Computed values

- CsErTe2 in P63/mmc: a thermal average over PBEsol's bands (fitted to HSE06's) HSE06 hole conductivity mass m*_cond 0.608 m₀
- AgAl3As2Se2 in P-4m2: a thermal average over PBEsol's bands (fitted to HSE06's, with spin-orbit coupling) HSE06 hole conductivity mass m*_cond 1.004 m₀
- orthorhombic indium monosulfide: a thermal average over PBEsol's bands (fitted to HSE06's) HSE06 hole conductivity mass m*_cond 0.434 m₀
- ilmenite-type lithium niobate: a thermal average over PBEsol's bands (fitted to HSE06's) HSE06 hole conductivity mass m*_cond 2.034 m₀
- Mg2Al2Se5 in P-3m1: a thermal average over PBEsol's bands (fitted to HSE06's, with spin-orbit coupling) HSE06 hole conductivity mass m*_cond 0.998 m₀
- Ag2AlInO4 in P-3m1, no. 164: a thermal average over PBEsol's bands (fitted to HSE06's) HSE06 hole conductivity mass m*_cond 1.816 m₀
- Ag3P2Rb3 in R-3m, no. 166: a thermal average over PBEsol's bands (fitted to HSE06's, with spin-orbit coupling) HSE06 hole conductivity mass m*_cond 1.251 m₀